Computed values

r²SCAN gives a (114)-oriented orthorhombic Ta₂VB₄ surface in #71 an E_surf of 3.10 J m⁻².
r²SCAN predicts that a (001)-oriented monoclinic BaCaGaF₇ surface in #13 has an E_surf of 0.34 J m⁻².
r2SCAN+rVV10 gives a (001)-oriented monoclinic HgAu₂SnTe₃S surface in #8 an E_surf of 0.17 J m⁻².
r²SCAN gives a (011)-oriented triclinic ordered Ag₂ZnSiSe₃.₈₇₅S₀.₁₂₅ surface in #1 an E_surf of 0.31 J m⁻².
r²SCAN gives the (121) surface of TaBeGa in Imma an E_surf of 2.25 J m⁻².
LDA predicts that a (101)-oriented monoclinic La₄PdCu₃ surface in #6 has an E_surf of 1.03 J m⁻².
r²SCAN predicts that a (213̄1)-oriented hexagonal SmRh₃Si₂ surface in #191 has an E_surf of 1.86 J m⁻².
r²SCAN predicts that a (001)-oriented tetragonal PrIn₂Sn surface in #123 has an E_surf of 0.75 J m⁻².